DFT (PBEsol) run on Sn3Se2Te (I4/mmm), +2% biaxial strain in the (100) plane, other dimensions held finished: average distance from each atom to its closest neighbor = 3.015 Å, distance from selenium to the closest atom in its first coordination shell = 2.989 Å, maximum first-shell Se–neighbour separation r_max = 3.081 Å
DFT (PBE) run on In2Ga2SeTe3 (Fmm2), +4.5% uniaxial strain along [010], other dimensions held finished: average distance from each atom to its closest neighbor = 2.771 Å, distance from tellurium to the closest atom in its first coordination shell = 2.687 Å, maximum first-shell Te–neighbour separation r_max = 2.691 Å
PBE+D3(BJ) run on HfPtSe3Te (P3m1), +2% biaxial strain in the (0001) plane, other dimensions held finished: average distance from each atom to its closest neighbor = 2.649 Å, distance from tellurium to the closest atom in its first coordination shell = 2.639 Å, maximum first-shell Te–neighbour separation r_max = 2.639 Å
DFT (PBEsol) run on InAlAsBi (R3m), lattice parameters set to InAlAsSb values finished: average distance from each atom to its closest neighbor = 2.538 Å, ⟨d_NN⟩ (Bi site, 4-fold coordination) = 2.712 Å
DFT (PBE) run on Pt8GeSi7 (Cm), under biaxial strain of +1% in the (010) plane, other dimensions fixed finished: average distance from each atom to its closest neighbor = 2.456 Å, distance from germanium to the closest atom in its first coordination shell = 2.543 Å, maximum first-shell Ge–neighbour separation r_max = 2.962 Å
DFT (PBEsol) run on zinc-blende gallium antimonide (F-43m), under biaxial strain of +3% in the (001) plane, other dimensions fixed finished: average distance from each atom to its closest neighbor = 2.700 Å, distance from gallium to the closest atom in its first coordination shell = 2.700 Å, maximum first-shell Ga–neighbour separation r_max = 2.700 Å
DFT (PBE) run on Ge2SiN4 (Cc), +2.4% shear strain between [100] and [010] finished: average distance from each atom to its closest neighbor = 1.793 Å, distance from silicon to the closest atom in its first coordination shell = 1.751 Å, maximum first-shell Si–neighbour separation r_max = 1.794 Å
DFT (PBEsol) run on TaNi (Pm-3m), lattice parameters set to TaRu values finished: average distance from each atom to its closest neighbor = 2.721 Å, ⟨d_NN⟩ (Ni site, 8-fold coordination) = 2.721 Å
r2SCAN+D3(BJ) run on Ga4Se3S (P3m1), +2.4% shear strain between [11-20] and [0001] finished: average distance from each atom to its closest neighbor = 2.419 Å, distance from sulfur to the closest atom in its first coordination shell = 2.365 Å, maximum first-shell S–neighbour separation r_max = 2.369 Å
DFT (PBE) run on KCu2VSe4 (Ama2), under biaxial strain of -3% in the (100) plane, other dimensions fixed finished: average distance from each atom to its closest neighbor = 2.465 Å, distance from selenium to the closest atom in its first coordination shell = 2.293 Å, maximum first-shell Se–neighbour separation r_max = 2.412 Å
DFT (PBEsol) run on GaAlAs2 (P2/m), on the lattice of GaAlP2 finished: average distance from each atom to its closest neighbor = 2.366 Å, ⟨d_NN⟩ (As site, 4-fold coordination) = 2.372 Å
r2SCAN+D3(BJ) run on WHfSe2Te2 (P-6m2), uniaxial strain ∥ [11-20]: +2%, transverse dimensions constant finished: average distance from each atom to its closest neighbor = 2.704 Å, distance from selenium to the closest atom in its first coordination shell = 2.587 Å, maximum first-shell Se–neighbour separation r_max = 2.605 Å
DFT (PBEsol) run on MgGeO3 (R-3), on the lattice of MnGeO3 finished: average distance from each atom to its closest neighbor = 1.931 Å, ⟨d_NN⟩ (Mg site, 6-fold coordination) = 2.163 Å
DFT (PBEsol) run on rock-salt silicon carbide, under biaxial strain of +3% in the (001) plane, other dimensions fixed finished: average distance from each atom to its closest neighbor = 2.018 Å, distance from carbon to the closest atom in its first coordination shell = 2.018 Å, maximum first-shell C–neighbour separation r_max = 2.079 Å
r2SCAN meta-GGA run on Co3Ni2Si10 (Immm), under biaxial strain of +2% in the (001) plane, other dimensions fixed finished: average distance from each atom to its closest neighbor = 2.309 Å, distance from nickel to the closest atom in its first coordination shell = 2.345 Å, maximum first-shell Ni–neighbour separation r_max = 2.383 Å
DFT (PBEsol) run on CuInSn2P4 (I-4), applied [100]–[001] shear of +3.6% finished: average distance from each atom to its closest neighbor = 2.368 Å, distance from copper to the closest atom in its first coordination shell = 2.269 Å, maximum first-shell Cu–neighbour separation r_max = 2.281 Å